First-principles data

Ir₂Pd₂GeSi (11-20) surface (P3m1), 8.2 Å slab by PBE -> D(E) averaged from about 0.2 eV below to about 0.2 eV above E_F 0.671 states/eV per atom
AgInCuSn (100) surface (Pmn2₁), 6.2 Å slab by r2SCAN+rVV10 (remark: doubtful) -> D(E) averaged from about 0.2 eV below to about 0.2 eV above E_F 0.391 states/eV per atom
WSTe (Pm), atomically thin sheet, number of layers: 2 by optB88-vdW -> D(E) averaged from about 0.2 eV below to about 0.2 eV above E_F 0.257 states/eV per atom
bcc indium metal (111) surface, 9.7 Å slab by PBE (remark: doubtful) -> D(E) averaged from about 0.2 eV below to about 0.2 eV above E_F 0.413 states/eV per atom
L12 TiNi₃ (111) surface (Pm-3m), 4.1 Å slab by LDA -> D(E) averaged from about 0.2 eV below to about 0.2 eV above E_F 1.175 states/eV per atom
Zr4CN3 (R-3m), (11-20) surface, 8.2 Å film by PBE -> D(E) averaged from about 0.2 eV below to about 0.2 eV above E_F 0.449 states/eV per atom
calcium diantimonide (010) surface (P2₁/m), 10.7 Å slab by PBE+D3(BJ) -> D(E) averaged from about 0.2 eV below to about 0.2 eV above E_F 0.610 states/eV per atom
ZrVSe₂Te₂ (Pm) by r2SCAN -> D(E) averaged from about 0.2 eV below to about 0.2 eV above E_F 0.370 states/eV per atom, near-E_F spin polarization 52.84 %, largest single-site spin moment (m_max) 1.657 μ_B